Simulation summary

Crystal & Symmetry & System & Theory & Remark & Result \\
\hline
Si–O bond cleavage in SiF$_3$-OSiH$_3$ (a cluster model of SiO$_2$) by H$_2$PO$_4$⁻ in aqueous solution & - & 3 further explicit waters, etchant at 1 mol/L, associative path & r2SCAN-D4/SMD//B3LYP-D4 & this method missed its lab check; the change with temperature is unreliable & log10 of the Eyring rate per bond in s⁻¹ (80 °C, 1 mol/L of etchant) 8.3; log10 of the Eyring rate per bond in s⁻¹ (160 °C, 1 mol/L of etchant) 7.5 \\
aluminum acetylacetonate species Al(acac)(CH$_3$) on Mo(110) & - & acac: acetylacetonate & RPBE//rev-vdW-DF2 & the same calculation in rev-vdW-DF2 missed its lab check & formation energy (against Al(s), CH4(g), H2O(g) and H2(g)) 4.36 eV \\
thermal ALD of rhodium on Rh(111) with RhH(CO)$_4$ as the precursor and 1,3-cyclohexadiene as the co-reactant & - & doses: 10 Pa for 2 s then 100 Pa for 10 s, with 5 s purges, chd: 1,3-cyclohexadiene & a mean-field microkinetic model on r2SCAN+rVV10//rev-vdW-DF2 (worse than guessing on published processes) & this model missed its lab check; the model has no sink for the precursor's carbon, so any that stays limits growth; the slab's lower magnetic state isn't used; unlimited, CVD-like growth from an endless supply of gas & net Rh growth per cycle (100 °C) 1.4 atoms/nm² \\
the first transition state in the aqueous cleavage of the Ti-N bond of Ti(OH)3-NHTi(OH)3 (a cluster model of the oxidised surface of a nitride of Ti) by HBr & - & 3 further explicit waters, etchant at 1 mol/L, its parts already together, a path on which the metal first binds the new group; at this point: Ti-Br forms & B3LYP-D4/C-PCM & the vibrations don't confirm a saddle & Ti-N distance (bond to the leaving group) 2.023 Å; magnitude of the imaginary frequency 27 cm-1; Ti-Br distance (forming bond) 3.685 Å; angle between the forming bond and the bond to the leaving group 82 degrees \\
gas-phase dissociative ionization e⁻ + SiH2(OMe2) → SiH2⁺ + Me2O + 2 e⁻ & - & - & B2GP-PLYP-D3(BJ)//ωB97X-D3(BJ) & not checked against measurements & thermochemical threshold energy at 0 K 9.74 eV \\
neutral Al atom interacting with a neutral S atom in vacuum & - & lowest electronic state found, relative to the separate atoms & scalar-relativistic MP2 & not checked against measurements & interaction energy (0.4 Å apart) 1019.6 eV; interaction energy (0.45 Å apart) 770.9 eV; interaction energy (0.5 Å apart) 567.4 eV; interaction energy (0.6 Å apart) 320.1 eV; interaction energy (0.7 Å apart) 192.8 eV; interaction energy (0.8 Å apart) 122.9 eV \\
free-standing (011) slab of monoclinic (P21/c) HfO$_2$ with 8 cation layers & - & with 1 × (O added as a peroxide) on each face per 37 Å² cell & one-shot HSE06 on r2SCAN+rVV10 orbitals and geometries & not checked against measurements; the k-mesh can miss a band edge & electron affinity (from the bulk band edge, mean of both faces) 2.67 eV \\
Cu self-adatom on Cu(100) in the presence of 0.25 ML Cl & - & - & transition-state theory on RPBE & not checked against measurements; the added element's arrangement is assumed; the prefactor is assumed, and may be tenfold off & rate per path of hopping in the easiest direction (25 °C) 7.5e+06 s⁻¹; rate per path of hopping in the easiest direction (100 °C) 1.5e+08 s⁻¹; rate per path of hopping in the easiest direction (250 °C) 4.6e+09 s⁻¹; rate per path of hopping in the easiest direction (400 °C) 3.4e+10 s⁻¹ \\
amorphous In-Ga-Zn oxide (In:Ga:Zn = 1:3:2) & - & O atom (bonded to 3 Ga; 3.81 Å from the defect) at an O vacancy holding one H (charge -1; as H on metal; the missing O was bonded to 2 In, 1 Ga and 1 Zn; nearest metals In at 2.0 Å, In at 2.2 Å, Ga at 2.2 Å, Zn at 2.3 Å and Ga at 3.5 Å) & r2SCAN & not checked against measurements; a learned potential made the glass; metals trap two of the electrons, and in HSE06 such forms are almost never as stable as charge +1; without the cell's charged background, about 0.2 eV higher per unit of positive charge; with the core hole its sign may differ & initial-state O 1s binding-energy shift (relative to its element's mean in the defect-free film) 0.27 eV; initial-state O 1s binding-energy shift (relative to the same atom without the defect) 0.00 eV \\
reaction Co(CH3CH(CH3)NCHCHNC(CH3)CH3)(iPr-dad)* → Co(iPr-dad)* + CH3CH(CH3)NCHCHNC(CH3)CH3* on Al/Co-terminated CoAl(110) & - & iPr-dad: 1,4-diisopropyl-1,4-diazabutadiene & r2SCAN+rVV10//rev-vdW-DF2 & the same calculation in rev-vdW-DF2 missed its lab check; the program warned about an electronic state; the energy of spin polarization is rev-vdW-DF2's; the barrier may be far too high, as the path may not begin at the reactant's lowest pose; the slab's lower magnetic state isn't used & activation barrier from the adsorbed reactant 1.61 eV \\
amorphous phase of TiO$_2$ & - & reaction Ti-O + H2 → Ti-H + H-O of one molecule with one Ti-O bond, at one 1.82 Å bond picked for a low product, with the attacked Ti bonded to 5 O, and the leaving O to 2 Ti at an angle of 146° to the bond, in the product & r2SCAN+rVV10 & a learned potential made the glass; other bonds change too; reducing the cations instead may be far more favourable; the attacked bond doesn't fully break & Bader charge of the attacked Ti 2.25 e; Bader charge of the leaving O -1.26 e; Bader charge of the molecule's attacking H -0.48 e; Bader charge of the transferred H 0.67 e \\
a (110) superlattice of rutile TiO2 and SiO2 & - & 2 and 1 cation planes in turn, stress-free, space group Cmcm, the ideal rutile cell's axes a ≤ b, single domain at 0 K and fixed strain & r2SCAN+rVV10 with PBEsol's Born charges and ε∞ & this method missed its lab check; functionals give different space groups; one mode may be slightly unstable; undoped rutile TiO2 comes out much too soft & mean static permittivity 78.5; static permittivity normal to the layers 34.0; static permittivity along a 42.5; static permittivity along b 42.5; static permittivity along c 150 \\
a Si dangling bond (backed by two O and one Si) near the interface of SiO2 on Si(110) & - & 1.4 Å into the amorphous SiO2 from interface 1, total charge 0, reaction: Si• + HF → Si-F + H & HISS & one path at one site in one model; the released atom ends up bonded, not free; more than one step, with one saddle converged; not checked against measurements & forward barrier 0.30 eV; reverse barrier 1.46 eV \\
In$_2$O$_3$ (amorphous) & - & In atom (bonded to 6 O; 2.76 Å from the defect) at an O vacancy holding two H (charge +2; as one H on metal and a hydroxyl; the missing O was bonded to 4 In; nearest metals In at 1.9 Å, In at 2.2 Å, In at 2.3 Å, In at 2.5 Å and In at 3.7 Å) & r2SCAN & not checked against measurements; a learned potential made the glass; without the cell's charged background, about 0.2 eV higher per unit of positive charge; with the core hole its sign may differ & initial-state In 1s binding-energy shift (relative to its element's mean in the defect-free film) 0.04 eV; initial-state In 1s binding-energy shift (relative to the same atom without the defect) 0.32 eV \\
N on O's site in amorphous In-Ga-Zn oxide (In:Ga:Zn = 2:3:1) & - & charge 0, with N bonded to Ga at 1.89 Å, Ga at 1.92 Å, In at 2.09 Å & r2SCAN & a learned potential made the glass & Bader charge of that N -1.14 e \\
polar orthorhombic (Pca21) ZrO$_2$ with Pb on 3.12% of the cation sites and compensating vacancies on 1.56% of the O sites & - & stress-free, one quasi-random Zr31PbO63 cell, uniform polarization reversal with the polar and spacer layers swapping roles & HSE06 on r2SCAN+rVV10 geometries & - & computed band gap (at the transition state) 4.15 eV \\
interstitial O at the coincidence interface of Si-terminated CoSi2(111) with two sheets of graphene & - & one solute atom per 1.10 nm², matched at 3:7 surface cells, rotated by 10.9°, graphene strained by 0.1% and 0.1% & RPBE+D4 & the same calculation in r2SCAN missed its lab check; an idealized interface, with no sites tried inside the graphene & Rice-Wang change in the work of separation per solute atom (negative if embrittling) (solute on the CoSi2 fracture surface) -0.12 eV \\
clean (110) surface of tungsten & - & reaction Ru(EtCp)2 → C14H17Ru* + H* (by C-H scission; Ru(EtCp)2 = bis(ethylcyclopentadienyl)ruthenium) at a full inhibitor layer of (dimethylamino)trimethylsilane (bound by SiMe3(NMe2) → SiC5H14N* + ½ H2; 2.0 per nm²), 1.48 nm² cell, gas at 10 Pa & transition-state theory on optB88-vdW//r2SCAN+rVV10 & not checked against measurements; assumes that the H is carried off; the inhibitors move aside, over an unknown barrier; with estimated vibrations & log10 of the net rate per site in s⁻¹, ignoring competing reactions (150 °C) -8.6; log10 of the net rate per site in s⁻¹, ignoring competing reactions (250 °C) -7.3; log10 of the net rate per site in s⁻¹, ignoring competing reactions (350 °C) -6.4 \\
SiO$_2$(101) surface (α-cristobalite) bearing 4.9 OH/nm² as single silanols & - & reaction O-SiH3* + N2H4 → O-SiH2(NHNH2)* + H2 (co-reactant's ligand exchange; following O-H* + SiH3(NiPr2) → O-SiH3* + HNiPr2; the grafted Si is bonded to one O of the surface), 1.63 nm² cell & rev-vdW-DF2//r2SCAN+rVV10 & not checked against measurements & adsorption energy before reaction (negative if bound) -0.92 eV; reaction energy (from the separated reactants to the separated products) -0.89 eV; reaction energy (from the separated reactants to the separated products, at the best site found) -1.05 eV; reaction energy (from the separated reactants to the adsorbed products, before desorption) -0.95 eV; desorption energy of the gaseous product 0.06 eV \\
(Ca, Ti)-codoped w-AlN with Ca on 8.33% and Ti on 8.33% of cation sites & - & (0001) film at +1% biaxial strain, one quasi-random Al40Ca4Ti4N48 cell & r2SCAN+rVV10 & not checked against measurements & longitudinal sound speed along c at open circuit 9.71 km/s \\
reaction NH* → H* + N* on Ni/Si-terminated NiSi(010) (axes b < a < c) & - & - & optB88-vdW//rev-vdW-DF2 & not checked against measurements & reaction energy (each species adsorbed separately) 0.13 eV \\
diamond cubic silicon & No. 227 & substitutional N impurity, charge +1, atom: Si with 1 N at 2.02 Å and 3 Si at 2.41 Å, 2.0 Å from the defect & r2SCAN ΔSCF & such values missed their lab check; one k-point can split like atoms by about 0.3 eV; the frozen core may make Si's shifts 10 to 20% too large & initial-state part of the Si 2p shift (relative to the perfect crystal) 1.48 eV \\
a-InZnO (In:Zn = 1:1) & - & O atom (neighbours Zn at 1.87 Å (which has 4 O), Zn at 2.01 Å (5 O), In at 2.18 Å (6 O), In at 2.18 Å (6 O)), defect-free, quenched sample 3, 1 eV broadening, energy scale calibrated to ZnO's measured peak & LAK with a full core hole on r2SCAN geometries & not checked against measurements; a learned potential made the glass & peak cross-section of the O K-edge absorption (1st of 2 peaks) 0.99 Mb; peak cross-section of the O K-edge absorption (2nd of 2 peaks) 0.90 Mb \\
clean (111) surface of platinum & - & HfCl4 adsorbed on a full inhibitor layer of acetylacetone (enol) (bound by Hacac → C5H7O2* + ½ H2; 2.4 per nm²), less one molecule per cell,, 1.67 nm² cell & transition-state theory on optB88-vdW//r2SCAN+rVV10 & not checked against measurements; with estimated vibrations & Arrhenius activation energy of molecular desorption (250 °C) 1.71 eV; log10 of the rate constant of molecular desorption in s⁻¹ (150 °C) -3.3; log10 of the rate constant of molecular desorption in s⁻¹ (250 °C) 0.7; log10 of the rate constant of molecular desorption in s⁻¹ (350 °C) 3.3 \\